DFT results

* hexagonal ZrNiAs [P6_3/mmc]: r2SCAN meta-GGA L* (CIELAB colour) 76, a* 0.00, b* value 5, CIELAB chroma 5
* YAg2Al2 [I4/mmm]: r2SCAN meta-GGA L* (CIELAB colour) 76, a* 9, b* value 15, CIELAB chroma 17
* CaIr2GaSi [P4/nmm]: r2SCAN meta-GGA L* (CIELAB colour) 79, a* 1, b* value 4, CIELAB chroma 4
* tetragonal La2Au3Al4Sb [P-4m2]: r2SCAN meta-GGA L* (CIELAB colour) 78, a* -1, b* value -1, CIELAB chroma 1
* tetragonal HfNbCu [P4/nmm]: r2SCAN meta-GGA L* (CIELAB colour) 79, a* 0.00, b* value 1, CIELAB chroma 1
* hexagonal CaY3 [P-6m2]: r2SCAN meta-GGA L* (CIELAB colour) 79, a* 1, b* value -4, CIELAB chroma 4
* 1212-type TlSr2CaCu2O7: r2SCAN meta-GGA L* (CIELAB colour) 48, a* -3, b* value -10, CIELAB chroma 11
* monoclinic La3YRu2 [C2/m]: r2SCAN meta-GGA L* (CIELAB colour) 74, a* 1, b* value -1, CIELAB chroma 1
* tetragonal ZrTiCu2Sn4 [P4mm]: r2SCAN meta-GGA L* (CIELAB colour) 79, a* 1, b* value 1, CIELAB chroma 1
* CeRhC2 [P43]: r2SCAN meta-GGA L* (CIELAB colour) 74, a* 0.00, b* value 1, CIELAB chroma 1
* monoclinic Pd2Cu3Zn [C2/m]: r2SCAN meta-GGA L* (CIELAB colour) 82, a* 1, b* value 7, CIELAB chroma 7
* orthorhombic Nb2Pd [Fmmm]: r2SCAN meta-GGA L* (CIELAB colour) 84, a* 0.00, b* value 5, CIELAB chroma 5
* cubic BaPt4Sn12 [Im-3]: r2SCAN meta-GGA L* (CIELAB colour) 79, a* -3, b* value -2, CIELAB chroma 4
* Ba2Pt6ZnP [R-3m]: r2SCAN meta-GGA L* (CIELAB colour) 76, a* 0.00, b* value -3, CIELAB chroma 3
* orthorhombic Ba3Au4 [Cmcm]: r2SCAN meta-GGA L* (CIELAB colour) 76, a* 2, b* value 9, CIELAB chroma 9
* tetragonal Ba3Sc2O7 [I4/mmm]: r2SCAN meta-GGA L* (CIELAB colour) 25, a* 11, b* value -1, CIELAB chroma 11
* Sc5P4S [I4/m]: r2SCAN meta-GGA L* (CIELAB colour) 68, a* -2, b* value 0.00, CIELAB chroma 2
* rhombohedral PtIrTe6 [R-3]: r²SCAN+rVV10 L* (CIELAB colour) 83, a* -2, b* value 2, CIELAB chroma 3
* tetragonal CaIr2AlSi [P4/nmm]: r2SCAN meta-GGA L* (CIELAB colour) 78, a* -1, b* value 5, CIELAB chroma 6
* tetragonal La2Rh3CuAl4 [P-4m2]: r2SCAN meta-GGA L* (CIELAB colour) 79, a* -2, b* value -3, CIELAB chroma 4
* La7Co2In2 [Cmmm]: r2SCAN meta-GGA L* (CIELAB colour) 78, a* 0.00, b* value 1, CIELAB chroma 1
* trigonal AlCrAsO6 [P-31c]: r²SCAN+U L* (CIELAB colour) 35, a* 6, b* value -8, CIELAB chroma 10
* orthorhombic Zr6MoRh5 [Cmmm]: r2SCAN meta-GGA L* (CIELAB colour) 77, a* 1, b* value 6, CIELAB chroma 6
* tetragonal Sr4GaBi4 [P4_2/nmc]: r²SCAN+rVV10 L* (CIELAB colour) 66, a* 0.00, b* value -2, CIELAB chroma 2
* tetragonal CuAl [I4_1/amd]: r2SCAN meta-GGA L* (CIELAB colour) 89, a* 1, b* value 7, CIELAB chroma 7
* tetragonal Pd5Cu2Bi [I4/mmm]: r2SCAN meta-GGA L* (CIELAB colour) 84, a* -1, b* value 4, CIELAB chroma 4
* tetragonal NbV2Sn [P4/mmm]: r2SCAN meta-GGA L* (CIELAB colour) 80, a* -2, b* value 4, CIELAB chroma 5
* monoclinic Ca2Ni2Ga [C2/c]: r2SCAN meta-GGA L* (CIELAB colour) 81, a* -1, b* value 7, CIELAB chroma 7
* tetragonal VRhH [P4/mmm]: r2SCAN meta-GGA L* (CIELAB colour) 83, a* 1, b* value -2, CIELAB chroma 2
* tetragonal HfNi5Ge [P4/mmm]: r2SCAN meta-GGA L* (CIELAB colour) 82, a* 0.00, b* value 4, CIELAB chroma 4
* trigonal Hf2CoCuGe2 [P3m1]: r2SCAN meta-GGA L* (CIELAB colour) 76, a* 0.00, b* value 0.00, CIELAB chroma 1
* tetragonal YZr2Al2 [P4/mbm]: r2SCAN meta-GGA L* (CIELAB colour) 72, a* 1, b* value 2, CIELAB chroma 2